First-principles data

| crystal | space group | case | functional | remark | work function [eV] |
|---|---|---|---|---|---|
| AlCoRhZn | F-43m, no. 216 | (110) face, slab thickness = 10.3 Å | r2SCAN | - | 4.7 |
| AuBi2Sb | R-3m | (10-10) surface, 7.4 Å film | r2SCAN+D4+SOC | - | 4.3 |
| L12-ordered CoPt3 | - | (111) face, slab thickness = 6.6 Å | r2SCAN | - | 5.3 |
| LaO3V | - | (100) surface slab, approximately 8 Å thick, with S on the outermost O sites | PBEsol | - | 5.1 |
| ScSe | P63/mmc | (11-20) surface, 7.5 Å film | LDA | - | 3.5 |
| pyrite N2Pd | - | (110) face, slab thickness = 5.1 Å | r2SCAN | doubtful | 4.8 |
| AuCu2La | - | (11-20) surface slab, approximately 9 Å thick, indexed in the unit cell of the ordered structure | HSE06 | doubtful: this k-mesh is coarse for a metal | 3.7 |
| Ga2Mn2Si | P-3m1, no. 164 | (0001) face, slab thickness = 10.0 Å | r2SCAN+rVV10 | - | 4.4 |
| IrO4W | Cmmm, no. 65 | (010) face, slab thickness = 13.4 Å | rev-vdW-DF2 | - | 5.0 |
| MoNb3W4 | P4mm, no. 99 | (110) face, slab thickness = 11.2 Å | r2SCAN+D3(BJ)-ATM+SOC | - | 4.6 |
| UCu2Ge2 | I4/mmm | (100) surface, 4.0 Å film | HSE06 | - | 4.4 |
| CuSn2 | Pnma, no. 62 | (100) face, slab thickness = 10.7 Å | r2SCAN+SOC | - | 4.4 |
| Cu2Hf2Pd | P4/mbm, no. 127 | (101) face, slab thickness = 12.3 Å | r2SCAN | - | 3.7 |
| HfCoSi3 | Cmmm | (010) surface, 10.2 Å film | r2SCAN | - | 5.1 |
| Mo3Ta2 | P4/mmm, no. 123 | (001) face, slab thickness = 8.0 Å | PBEsol | - | 4.0 |
| AgCu4 | C2/m | (001) surface, 12.4 Å film | r2SCAN | - | 4.3 |
| Cu2GeS3 | Imm2, no. 44 | (010) face, slab thickness = 16.5 Å | PBEsol | - | 4.8 |
| Mo6Nb2Ti | P-1, no. 2 | (001) face, slab thickness = 15.1 Å | HSE06 | - | 3.9 |
| Ag2S6SeV3 | P-62m, no. 189 | (10-10) face, slab thickness = 14.1 Å | MS-PBEl | - | 4.6 |
| BaCaZn | P4/nmm | (110) surface, 8.1 Å film | r2SCAN+SOC | - | 2.6 |
| HfN4Sc5 | - | (100) surface slab, film thickness ~13 Å, plane indexed on the ordered lattice, Bi replacing the outermost Sc atoms | OFR2 | - | 3.8 |
| Al5CuNi2Ti2 | P4/mbm, no. 127 | (100) face, slab thickness = 8.7 Å | r2SCAN | - | 4.4 |
| Cu2NiSr | R3m, no. 160 | (11-20) face, slab thickness = 10.3 Å | HSE06 | - | 3.1 |
| Al3Ti2Zn | - | (100) surface slab, film thickness ~8 Å, plane indexed on the ordered lattice, Ga replacing the outermost Al atoms | PBEsol | - | 4.2 |